Compound; Symmetry; Case; Functional; Remark; Principal ¹⁷O hyperfine value (smallest in size) [MHz]; Principal ¹⁷O hyperfine value (middle in size) [MHz]; Principal ¹⁷O hyperfine value (largest in size) [MHz]; Core-polarization part of the isotropic ¹⁷O hyperfine coupling [MHz]
HfZrO4; Pc; Si on Hf's site next to Ta on Hf's site, polar orthorhombic phase, Hf and Zr in alternate (001) planes, charge 0, spin 1/2, about C1 symmetry, nucleus: O with 1 Ta at 2.06 Å, 1 Hf at 2.12 Å and 1 Zr at 2.13 Å, 2.06 Å from the atom with the most spin; HSE06; this charge is never the stable one; -2.18; 6.71; 8.01; 0.65
α-Al₂O₃; -; Pt on the Al site, charge 0, spin 1/2, about C1 symmetry, nucleus: O with 3 Al at 1.84 to 1.99 Å and 1 Pt at 2.00 Å, 2.0 Å from the atom with the most spin, mean of 2 alike; HSE06; -; -7.40; -7.54; -16.7; 1.66